formula; case; theory; remark; result
substrate-free HfO2 film with a thickness of 8 cation layers, cut parallel to the (101) plane of the polar Pca21 crystal; polar axis [001], (1×2) surface cell of 73 Å² with 1 × (OH⁻ adsorbed on the P+ surface, H⁺ on the P− surface); r2SCAN+rVV10; "not checked against measurements; sensitive to the arrangement of H"; "vacuum level difference between the polar faces (positive minus negative) -0.93 eV; ΔIP vs. bare film (bulk VBM reference, mean of both surfaces) -0.14 eV"
substrate-free Hf0.5Zr0.5O2 film with a thickness of 8 cation layers, cut parallel to the (101) plane of the polar Pca21 crystal; spontaneous polarization along c, Hf and Zr on alternating atomic planes, positive surface decorated with Cl⁻ and negative surface with H⁺, each at 1 per 37 Å²; LDA on r2SCAN+rVV10 geometries; "not checked against measurements; sensitive to the arrangement of H"; vacuum level difference between the polar faces (positive minus negative) 1.21 eV
substrate-free ZrO2 film with a thickness of 8 cation layers, cut parallel to the (011) plane of the polar Pca21 crystal; biaxially strained by +3%, positive and negative faces capped with OH⁻ and H⁺ respectively, 1 of each per 40 Å² cell, polar axis [001]; r2SCAN on r2SCAN+rVV10 geometries; "not checked against measurements; sensitive to the arrangement of H"; vacuum level difference between the polar faces (positive minus negative) 1.70 eV